formula & symmetry & functional & computed electronic band gap [eV] \\
\hline
Mg3AlP3 & P63mc & DFT-HSE06 & 1.41 \\